Computed values

formula	space group	system	functional	magnetization M [Bohr magnetons per atom]
tetragonal Fe1 Ni3 Rh3	I4mm, #107	keeping the FeCo₃Ni₃ lattice	SCAN+rVV10	0.76